Simulation summary

| formula | system | theory | remark | impurity segregation energy at the most favourable site with respect to a substitutional lattice site in bulk CoSi₂ (negative = exothermic) [eV] |
|---|---|---|---|---|
| tin substituted for cobalt at the Σ11 (113)[11̄0] symmetrical tilt grain boundary in fluorite-structured CoSi₂ | solute coverage of one atom per 0.94 nm² | r2SCAN | not checked against measurements | -0.96 |